{"formula": "YBiIrO6", "sg": "P-31c", "xc": "r²SCAN", "electron mass (in the ab plane) [m_e]": 2.1, "electron mass (along c) [m_e]": 3.2}
{"formula": "KBaUO4", "sg": "I4mm", "xc": "r2SCAN+U", "field gradient Vzz (K) [×10²¹ V/m²]": -1.50, "field gradient's asymmetry (K)": 0.00, "quadrupole coupling size (K) [MHz]": 2.18, "highest NQR line (K) [MHz]": 1.09, "field gradient Vzz (Ba) [×10²¹ V/m²]": -11.1, "field gradient's asymmetry (Ba)": 0.00}